Within HSE06 on r2SCAN+rVV10 geometries, tetragonal (P42/nmc) Hf0.5Zr0.5O2 with La on 6.25% of the cation sites, compensating vacancies on 1.56% of the O sites and uncompensated vacancies on 1.56% of the O sites (stress-free, one quasi-random Hf15Zr15La2O62 cell) (remark: the same calculation in r2SCAN+rVV10 missed its lab check; the tetragonal cell is distorted, and is tetragonal only on average) is found to have an energy relative to the polar Pca21 phase of 11.4 meV per formula unit.
monoclinic P21/c ZrO2 co-doped with Ba (3.12%) and W (3.12%) on the cation sublattice (fully relaxed, single Zr30BaWO64 SQS) was studied in PBEsol (remark: not checked against measurements), where its energy relative to the polar Pca21 phase equals -40.1 meV per formula unit.
tetragonal (P42/nmc) HfO2 with Y on 12.5% of the cation sites and Mo on 6.25% of the cation sites (stress-free, one quasi-random Hf26Y4Mo2O64 cell) was studied in r2SCAN (remark: the same calculation in r2SCAN+rVV10 missed its lab check; the tetragonal cell is distorted, and is tetragonal only on average), where its energy relative to the polar Pca21 phase equals -0.4 meV per formula unit.
Nb,N-codoped monoclinic ZrO2 (P21/c) with Nb on 6.25% of cation sites and N on 3.12% of anion sites (fully relaxed, single Zr30Nb2O62N2 SQS) was studied in r2SCAN (remark: not checked against measurements), where its energy relative to the polar Pca21 phase equals -56.1 meV per formula unit.
Within r2SCAN, non-polar orthorhombic (Pbcn) HfO2 with S on 3.12% of the anion sites (Hf32O62S2 cell at its equilibrium lattice parameters) (remark: not checked against measurements) is found to have an energy relative to the polar Pca21 phase of -13.9 meV per formula unit.
Within PBEsol, antipolar orthorhombic (Pbca) ZrO2 with Sc on 6.25% of the cation sites and W on 3.12% of the cation sites (stress-free, one quasi-random Zr29Sc2WO64 cell) (remark: not checked against measurements) is found to have an energy relative to the polar Pca21 phase of -9.5 meV per formula unit.
Within r2SCAN+rVV10, the antipolar Pbca phase of Hf0.5Zr0.5O2 with 3.12% of anion sites occupied by C and 3.12% of O sites left vacant for charge compensation (fully relaxed, single Hf16Zr16C2O60 SQS) (remark: not checked against measurements) is found to have an energy relative to the polar Pca21 phase of -7.6 meV per formula unit.
Within LDA, ZrO2 with the monoclinic P21/c structure, Tm acceptors on 18.8% of the cation sublattice, O-site vacancies (4.69%) providing charge compensation (fully relaxed, single Zr26Tm6O61 SQS) (remark: not checked against measurements; the polar phase is strongly distorted; the monoclinic phase is strongly distorted) is found to have an energy relative to the polar Pca21 phase of -5.7 meV per formula unit.